DFT results

Crystal & Symmetry & Case & Functional & Remark & Result \\
\hline
NiCu15 & P-6m2, no. 187 & - & HSE06 hybrid DFT & - & density of states within about 0.4 eV of the Fermi level 0.244 states/eV per atom \\
Sc2Zn (100) & I4/mmm, no. 139 & 9.8 Å thick & HSE06 hybrid DFT & doubtful: it includes the strain energy of another functional's geometry & surface energy 1.39 J/m2 \\
Pd3Ni3Ge2Si (10-10) & P-62m, no. 189 & 21.5 Å thick & HSE06 hybrid DFT & - & density of states within about 0.2 eV of the Fermi level 0.207 states/eV per atom \\
SnHgS2 & P-3m1 & - & r2SCAN+D3(BJ)-ATM & - & theoretical smallest direct gap 0.738 eV \\
Mg7TiH16 & Fm-3m & neutral Mg vacancy (site 1 of 2), 24-atom cell, from the pure elements & BLYP & doubtful: it includes the strain energy of another functional's geometry & defect formation energy 1.52 eV \\
Ca3Mg2Al7 & C2/m, no. 12 & - & DFT (PBEsol) & - & energy of formation -0.23 eV/atom \\
Ti2MoPd & Fm-3m, no. 225 & - & DFT (PBEsol) & - & density of states within about 0.4 eV of the Fermi level 0.580 states/eV per atom \\
Cu2SiS3 & Cmc21, no. 36 & indium dopant on a silicon site (InSi), on 1 of 6 sublattice sites & r2SCAN+SOC & doubtful: it includes the strain energy of another functional's geometry & substitution energy 0.44 eV \\